H2PO4⁻-promoted hydrolytic scission of the Si–N bond of the Si3N4 model cluster Si(OH)3-NH2 in water, 3 further explicit waters, etchant at 1 mol/L, associative path
functional: ωB97M-V/SMD//B3LYP-D4
remark: this method missed its lab check; ωB97M-V's Si-N barriers are far below those from measured etch rates
activation free energy at 25 °C (largest rise from the reactants or any earlier minimum): 23.0 kJ/mol
log10 of the Eyring rate constant per bond (s⁻¹) at 25 °C and 1 M etchant: 8.8
Eyring log(k2/M⁻¹ s⁻¹) per bond at 25 °C and infinite dilution: 8.8

rupture of the Si–O bond of SiF3-OSiH3 (a molecular model of SiO2) on water attack assisted by 1,2-diaminoethane in aqueous medium, 3 further explicit waters, etchant at 1 mol/L, associative path
functional: ωB97M-V/SMD//B3LYP-D4
remark: this method missed its lab check; another path, with a much lower barrier, may be taken instead
activation free energy at 25 °C (largest rise from the reactants or any earlier minimum): 39.0 kJ/mol
log10 of the Eyring rate constant per bond (s⁻¹) at 25 °C and 1 M etchant: 6.0

cleavage of the Ge–Ge bond in the Ge cluster model GeH2F-GeH3 by aqueous HF2⁻, 3 further explicit waters, etchant at 1 mol/L, associative path
functional: ωB97M-V/C-PCM//B3LYP-D4
remark: this method missed its lab check; ωB97M-V's barriers for Ge and SiGe are far above those from measured etch rates
activation free energy at 25 °C (largest rise from the reactants or any earlier minimum): 126.8 kJ/mol
log10 of the Eyring rate constant per bond (s⁻¹) at 25 °C and 1 M etchant: -9.4

aqueous cleavage of the Si-C bond of Si(OH)3-CH2Cl (a cluster model of a low-k film, as made or after a plasma) by water, 3 further explicit waters, in pure water, associative path
functional: DLPNO-CCSD(T)/CBS//B3LYP-D4 plus ωB97M-V/SMD solvation
remark: this method missed its lab check
activation free energy at 25 °C (largest rise from the reactants or any earlier minimum): 180.3 kJ/mol
log10 of the per-bond transition state theory rate in s⁻¹ at 25 °C in pure H2O: -18.8